DFT results

With r2SCAN on HSE06 geometries, we obtain for Ca on Zr's site next to Ta on Zr's site in monoclinic ZrO2 (P21/c) (charge 0, spin 1/2, about C1 symmetry, nucleus: Zr with 7 O at 2.07 to 2.22 Å, 2.22 Å from the atom with the most spin) (remark: this charge is never the stable one; the isotropic part lacks core polarization; in a test radical the isotropic part was over 25% off the all-electron value) a ⁹¹Zr anisotropic hyperfine coupling constant b (A∥ = a + 2b) of 0.39 MHz.